First-principles data

[HISS] near-interface carbon interstitial in SiO₂/4H-SiC(11̄00), bonded to 1 C + 2 Si at q = +2 and 1 C + 3 Si at q = -2, 4H-SiC, 2.4 Å from interface 1 (remark: one site in one model; its depth differs with its charge; the same calculation in HSE06 missed its lab check): trap energy ET − EV for the +2/+1 transition, with EV of 4H-SiC = 1.00 eV, trap energy ET − EV for the -1/-2 transition, with EV of 4H-SiC = 3.37 eV